Q: What does HSE06 + SOC give for the interface of MgS<sub>1−x</sub>Se<sub>x</sub> (x = 0.5) with MgS<sub>0.75</sub>Se<sub>0.0625</sub>Te<sub>0.1875</sub>, pseudomorphic on InP(001)?
A: The conduction band offset ΔE<sub>c</sub> (positive if lower in MgS<sub>0.5</sub>Se<sub>0.5</sub>) is 0.038 eV, the valence band offset ΔE<sub>v</sub> (positive if lower in MgS<sub>0.75</sub>Se<sub>0.0625</sub>Te<sub>0.1875</sub>) is -0.539 eV, the computed band gap E<sub>g</sub> of MgS<sub>0.5</sub>Se<sub>0.5</sub> is 3.788 eV and the computed band gap E<sub>g</sub> of MgS<sub>0.75</sub>Se<sub>0.0625</sub>Te<sub>0.1875</sub> is 3.287 eV.

Task: estimate the HSE06 + SOC result for InAs/In0.375Ga0.625As0.5Sb0.5 on InAs(110).
Answer: conduction band offset ΔE<sub>c</sub> (positive if lower in InAs) 0.344 eV, valence band offset ΔE<sub>v</sub> (positive if lower in In<sub>0.375</sub>Ga<sub>0.625</sub>As<sub>0.5</sub>Sb<sub>0.5</sub>) -0.390 eV, computed band gap E<sub>g</sub> of InAs 0.300 eV and computed band gap E<sub>g</sub> of In<sub>0.375</sub>Ga<sub>0.625</sub>As<sub>0.5</sub>Sb<sub>0.5</sub> 0.254 eV

Task: estimate the HSE06 + SOC result for Al0.625Ga0.375P0.625Sb0.375/Al0.75Ga0.25As0.625P0.375 on GaAs(001).
Answer: conduction band offset ΔE<sub>c</sub> (positive if lower in Al<sub>0.625</sub>Ga<sub>0.375</sub>P<sub>0.625</sub>Sb<sub>0.375</sub>) -0.093 eV, valence band offset ΔE<sub>v</sub> (positive if lower in Al<sub>0.75</sub>Ga<sub>0.25</sub>As<sub>0.625</sub>P<sub>0.375</sub>) 0.531 eV, computed band gap E<sub>g</sub> of Al<sub>0.625</sub>Ga<sub>0.375</sub>P<sub>0.625</sub>Sb<sub>0.375</sub> 1.472 eV and computed band gap E<sub>g</sub> of Al<sub>0.75</sub>Ga<sub>0.25</sub>As<sub>0.625</sub>P<sub>0.375</sub> 1.910 eV

Task: estimate the HSE06 + SOC result for the interface of In<sub>x</sub>Ga<sub>1−x</sub>P (x = 0.875) with InP, pseudomorphic on InP(001).
Answer: conduction band offset ΔE<sub>c</sub> (positive if lower in In<sub>0.875</sub>Ga<sub>0.125</sub>P) -0.008 eV, valence band offset ΔE<sub>v</sub> (positive if lower in InP) 0.047 eV, computed band gap E<sub>g</sub> of In<sub>0.875</sub>Ga<sub>0.125</sub>P 1.345 eV and computed band gap E<sub>g</sub> of InP 1.384 eV

Task: estimate the a dielectric-dependent hybrid + SOC result for the interface of KNbO<sub>3</sub> with Sr<sub>x</sub>Pb<sub>1−x</sub>HfO<sub>3</sub> (x = 0.5), pseudomorphic on Sr<sub>0.5</sub>Pb<sub>0.5</sub>HfO<sub>3</sub>(001) (remark: this method failed a lab check: barrier for electrons).
Answer: conduction band offset ΔE<sub>c</sub> (positive if lower in KNbO<sub>3</sub>) 2.042 eV

Q: What does HSE06 + SOC give for the interface of MgS<sub>1−x</sub>Te<sub>x</sub> (x = 0.375) with CdS<sub>1−x</sub>Se<sub>x</sub> (x = 0.25), pseudomorphic on InP(001)?
A: The conduction band offset ΔE<sub>c</sub> (positive if lower in MgS<sub>0.625</sub>Te<sub>0.375</sub>) is -1.425 eV, the valence band offset ΔE<sub>v</sub> (positive if lower in CdS<sub>0.75</sub>Se<sub>0.25</sub>) is 0.541 eV, the computed band gap E<sub>g</sub> of MgS<sub>0.625</sub>Te<sub>0.375</sub> is 2.732 eV and the computed band gap E<sub>g</sub> of CdS<sub>0.75</sub>Se<sub>0.25</sub> is 1.848 eV.

Q: What does a dielectric-dependent hybrid + SOC give for the interface of Ba<sub>0.5</sub>Sr<sub>0.5</sub>Hf<sub>0.25</sub>Sn<sub>0.75</sub>O<sub>3</sub> with Ba<sub>0.5</sub>Sr<sub>0.5</sub>Zr<sub>0.25</sub>Ti<sub>0.75</sub>O<sub>3</sub>, pseudomorphic on KTaO<sub>3</sub>(001) (remark: this method failed a lab check: barrier for electrons)?
A: The conduction band offset ΔE<sub>c</sub> (positive if lower in Ba<sub>0.5</sub>Sr<sub>0.5</sub>Hf<sub>0.25</sub>Sn<sub>0.75</sub>O<sub>3</sub>) is -1.007 eV.

Q: What does HSE06 + SOC give for AlAs0.5P0.5/AlAs on AlAs0.6875P0.3125(001)?
A: The conduction band offset ΔE<sub>c</sub> (positive if lower in AlAs<sub>0.5</sub>P<sub>0.5</sub>) is 0.149 eV, the valence band offset ΔE<sub>v</sub> (positive if lower in AlAs) is -0.260 eV, the computed band gap E<sub>g</sub> of AlAs<sub>0.5</sub>P<sub>0.5</sub> is 2.007 eV and the computed band gap E<sub>g</sub> of AlAs is 1.896 eV.

Q: What does a dielectric-dependent hybrid + SOC give for the interface of Ba<sub>x</sub>Ca<sub>1−x</sub>ZrO<sub>3</sub> (x = 0.5) with YScO<sub>3</sub>, pseudomorphic on SrSnO<sub>3</sub>(001) (remark: this method failed a lab check: barrier for electrons)?
A: The conduction band offset ΔE<sub>c</sub> (positive if lower in Ba<sub>0.5</sub>Ca<sub>0.5</sub>ZrO<sub>3</sub>) is 1.530 eV.

Q: What does HSE06 + SOC give for the interface of In<sub>0.625</sub>Al<sub>0.375</sub>As<sub>0.5625</sub>P<sub>0.4375</sub> with InP, pseudomorphic on InP(110)?
A: The conduction band offset ΔE<sub>c</sub> (positive if lower in In<sub>0.625</sub>Al<sub>0.375</sub>As<sub>0.5625</sub>P<sub>0.4375</sub>) is -0.197 eV, the valence band offset ΔE<sub>v</sub> (positive if lower in InP) is 0.113 eV, the computed band gap E<sub>g</sub> of In<sub>0.625</sub>Al<sub>0.375</sub>As<sub>0.5625</sub>P<sub>0.4375</sub> is 1.468 eV and the computed band gap E<sub>g</sub> of InP is 1.384 eV.

Task: estimate the HSE06 + SOC result for InAs/In0.5Ga0.5As0.5625Sb0.4375 on InAs(110).
Answer: conduction band offset ΔE<sub>c</sub> (positive if lower in InAs) 0.291 eV, valence band offset ΔE<sub>v</sub> (positive if lower in In<sub>0.5</sub>Ga<sub>0.5</sub>As<sub>0.5625</sub>Sb<sub>0.4375</sub>) -0.337 eV, computed band gap E<sub>g</sub> of InAs 0.300 eV and computed band gap E<sub>g</sub> of In<sub>0.5</sub>Ga<sub>0.5</sub>As<sub>0.5625</sub>Sb<sub>0.4375</sub> 0.254 eV

Task: estimate the HSE06 + SOC result for the interface of ZnS<sub>1−x</sub>Se<sub>x</sub> (x = 0.6875) with GaAs<sub>1−x</sub>P<sub>x</sub> (x = 0.3125), pseudomorphic on GaAs(110) (remark: this method failed a lab check: barrier for electrons).
Answer: conduction band offset ΔE<sub>c</sub> (positive if lower in ZnS<sub>0.3125</sub>Se<sub>0.6875</sub>) 0.083 eV